First-principles data

When W substituting for Ta (site 1 of 3) in Hf2Ta5C7 (R-3m) (20% W) is calculated with DFT-PBEsol, the density of states within about 0.4 eV of the Fermi level is 0.289 states/eV per atom. We ran DFT-PBEsol on the point defect Ag_Fe in FeSi (iron monosilicide) (#221) (12.5% Ag) (remark: doubtful) and found that its density of states within about 0.4 eV of the Fermi level is 0.670 states/eV per atom. We ran SCAN+rVV10 on In substituting for Ge (9-fold site) in NiCo2Ge2 (Pmma) (1 in 12) and found that its density of states within about 0.4 eV of the Fermi level is 0.640 states/eV per atom. When the point defect V_Ba[0] in BaMg3Ga2 (#2) (36-atom cell) is calculated with DFT-r2SCAN, the density of states within about 0.4 eV of the Fermi level is 0.480 states/eV per atom.